{"formula": "4H-SiC", "sg": "P63mc", "case": "Sc on Si's site next to vanadium (V, which isn't a vacancy) on Si's site, 4H polytype, charge +1, spin 1/2, on the quasi-cubic site of Si and the quasi-cubic site of Si, about C1 symmetry", "xc": "hybrid DFT (HSE06)", "N↑ − N↓ summed over all C atoms [electrons]": 0.87, "N↑ − N↓ summed over all Sc atoms [electrons]": 0.10, "N↑ − N↓ summed over all Si atoms [electrons]": 0.03, "N↑ − N↓ summed over all V atoms [electrons]": -0.01}
{"formula": "polar orthorhombic hafnia", "sg": "Pca21", "case": "lanthanum-carbon pair (La_Hf–C_O), charge state 0, total spin 1/2, O site with CN = 4 (avg. O–Hf 2.18 Å), point group ≈ C1", "xc": "hybrid DFT (HSE06)", "remark": "the electron may be partly the host's own", "N↑ − N↓ summed over all C atoms [electrons]": 0.60, "N↑ − N↓ summed over all Hf atoms [electrons]": 0.10, "N↑ − N↓ summed over all La atoms [electrons]": 0.02, "N↑ − N↓ summed over all O atoms [electrons]": 0.28}
{"formula": "cubic diamond (carbon)", "case": "substitutional osmium impurity, charge: +1 e, spin state: S = 1/2, approximate point group: -42m (D2d)", "xc": "DD-PBE0 on HSE06 geometries", "N↑ − N↓ summed over all C atoms [electrons]": 0.29, "N↑ − N↓ summed over all Os atoms [electrons]": 0.71}
{"formula": "diamond-cubic germanium", "case": "nitrogen-carbon pair (N_Ge–C_Ge), spin-1/2 defect with charge 0, symmetry close to C3v, in the experimental host lattice", "xc": "r²SCAN on HSE06 geometries", "N↑ − N↓ summed over all C atoms [electrons]": 0.63, "N↑ − N↓ summed over all Ge atoms [electrons]": 0.36, "N↑ − N↓ summed over all N atoms [electrons]": 0.01}
{"formula": "α-quartz silica", "sg": "P3221", "case": "zirconium-carbon pair (Zr_Si–C_Si), spin-1/2 center with charge -1 and roughly C1 symmetry", "xc": "DD-PBE0 on HSE06 geometries", "remark": "a lower, rearranged state exists", "N↑ − N↓ summed over all C atoms [electrons]": 0.67, "N↑ − N↓ summed over all O atoms [electrons]": 0.30, "N↑ − N↓ summed over all Si atoms [electrons]": 0.00, "N↑ − N↓ summed over all Zr atoms [electrons]": 0.03}